Ga₂Al₂Sb₂O₉ (space group Pbam) by r2SCAN+U → r2SCAN+U BTE 4ph share of heat-carrying phonon scattering at T = 300 K 3.5 %
CoGa2O4 (space group Fd-3m), temperature: 300 by r2SCAN+U → r2SCAN+U BTE 4ph share of heat-carrying phonon scattering at T = 300 K 3.5 %, Λ50 (r2SCAN+U phonon BTE, 300 K) 182.7 nm
Li₅VSi₂O₈ (space group P2₁), temperature: 300 by r2SCAN+U → r2SCAN+U BTE 4ph share of heat-carrying phonon scattering at T = 300 K 4.9 %, Λ50 (r2SCAN+U phonon BTE, 300 K) 54.0 nm
B-site ordered inverse spinel NiFe₂O₄ (space group P4₁22), temperature: 300 by r2SCAN+U → r2SCAN+U BTE 4ph share of heat-carrying phonon scattering at T = 300 K 3.5 %, Λ50 (r2SCAN+U phonon BTE, 300 K) 223.0 nm, enhancement of lattice thermal conductivity by isotopic purification at 300 K (r2SCAN+U) 0.9 %
In₂MoO₆ (space group P4₂/mnm) by r2SCAN+U → r2SCAN+U BTE 4ph share of heat-carrying phonon scattering at T = 300 K 7.4 %
rhombohedral In₂O₃ by r2SCAN+U → r2SCAN+U BTE 4ph share of heat-carrying phonon scattering at T = 300 K 4.2 %
BaCu₂O₂ (space group I4₁/amd) by r2SCAN+U → r2SCAN+U BTE 4ph share of heat-carrying phonon scattering at T = 300 K 18.1 %
Mg6NiO8 (space group Fm-3m) by r2SCAN+U → r2SCAN+U BTE 4ph share of heat-carrying phonon scattering at T = 300 K 3.5 %, enhancement of lattice thermal conductivity by isotopic purification at 300 K (r2SCAN+U) 4.3 %